Simulation summary

CoFe3 (P4/nmm) / r2SCAN meta-GGA / density of states within about 0.4 eV of the Fermi level 0.409 states/eV per atom / spin polarisation near the Fermi level -36.19 % / largest spin moment on one atom 2.928 μB
AlCu2Ta (P4/mmm) / SOGGA11 / density of states within about 0.4 eV of the Fermi level 0.506 states/eV per atom
CaCuO2 (P4/mmm) / OFR2 / density of states within about 0.4 eV of the Fermi level 0.178 states/eV per atom
C14 Laves phase Os2Gd / DFT (PBEsol) / density of states within about 0.4 eV of the Fermi level 0.962 states/eV per atom / spin polarisation near the Fermi level 0.91 % / largest spin moment on one atom 7.005 μB
Zr7Hf2 (P-62m), Ti_Hf, 1 in 6 / r²SCAN+SOC / density of states within about 0.4 eV of the Fermi level 1.048 states/eV per atom
Rh3Nb (Pm-3m), Cu_Rh, 8.33% Cu / DFT (PBEsol) / density of states within about 0.4 eV of the Fermi level 0.634 states/eV per atom
Ni8Co2MnFe (P-31m) / HSE06 hybrid DFT / density of states within about 0.4 eV of the Fermi level 0.339 states/eV per atom / spin polarisation near the Fermi level -36.43 % / largest spin moment on one atom 3.924 μB
CdI2-type ZrTe2, Pt_Zr, 1 in 9 / optB86b-vdW (remark: doubtful) / density of states within about 0.4 eV of the Fermi level 0.348 states/eV per atom
Sb10Se3 (R-3m), neutral Va_Sb (site 3 of 5), 52-atom cell / rVV10 / density of states within about 0.4 eV of the Fermi level 0.256 states/eV per atom
LaGa3 (C2/m) / r2SCAN meta-GGA / density of states within about 0.4 eV of the Fermi level 0.256 states/eV per atom
La4Mg3 (Cmmm), Al_Mg, 1 in 12 / DFT (PBEsol) / density of states within about 0.4 eV of the Fermi level 1.334 states/eV per atom
rock-salt CdO, Te_Cd, 6.25% Te / r2SCAN meta-GGA / density of states within about 0.4 eV of the Fermi level 0.067 states/eV per atom
CuRu3Ta2Ti2 (R3m), neutral Ta_Ru (site 2 of 3), 32-atom cell / r2SCAN meta-GGA / density of states within about 0.4 eV of the Fermi level 0.535 states/eV per atom
AlGaPdRu (Pmmm), Cd_Ga, 1 in 8 / HSE12 / density of states within about 0.4 eV of the Fermi level 0.138 states/eV per atom
Sc6AsP2Sb3 (C2/m) / DFT (PBEsol) / density of states within about 0.4 eV of the Fermi level 0.276 states/eV per atom / shear modulus (Hill average) 45.75 GPa / Young's modulus (Hill average) 116.5 GPa / highest zone-centre vibration of the computed cell 301.9 cm⁻¹ / energy of mixing from Sc2AsSb and Sc2PSb in the R-3m structure 2.131 meV/atom / Poisson's ratio (Hill average) 0.273
AlInS2 (C2/m), N_S (2-fold site), 1 in 16 / DFT-LDA / density of states within about 0.4 eV of the Fermi level 0.103 states/eV per atom
CaSrSi4 (P-3m1), Na_Ca, 1 in 4 / LAK / density of states within about 0.4 eV of the Fermi level 0.129 states/eV per atom
Cu3MoSe4 (P-43m), neutral Se_Mo, 32-atom cell / HSE06 hybrid DFT / density of states within about 0.4 eV of the Fermi level 0.521 states/eV per atom
CrMo3Ta2C6 (P3m1), neutral Va_Mo (site 2 of 3), 48-atom cell / r²SCAN-L / density of states within about 0.4 eV of the Fermi level 0.482 states/eV per atom
CuZrGe (I4/mmm), Ga_Ge, 10% Ga / HISS / density of states within about 0.4 eV of the Fermi level 0.256 states/eV per atom
Mo3TaS4Se4 (P1), P_Se (site 3 of 4), 1 in 8 / r²SCAN+D3(BJ) / density of states within about 0.4 eV of the Fermi level 0.368 states/eV per atom
Ir4YSr (F-43m), neutral Y_Ir, 24-atom cell / r²SCAN+D3(BJ)+SOC / density of states within about 0.4 eV of the Fermi level 0.703 states/eV per atom
Rh4Fe (I4/mmm), neutral N_i, 25-atom cell / DFT (PBEsol) (remark: not the ground state) / density of states within about 0.4 eV of the Fermi level 1.253 states/eV per atom / spin polarisation near the Fermi level 3.01 % / net spin moment of the cell 11.49 μB / largest spin moment on one atom 2.444 μB
Al6CoSi2 (P31m), In_Si, 1 in 12 / DFT (PBEsol) / density of states within about 0.4 eV of the Fermi level 0.269 states/eV per atom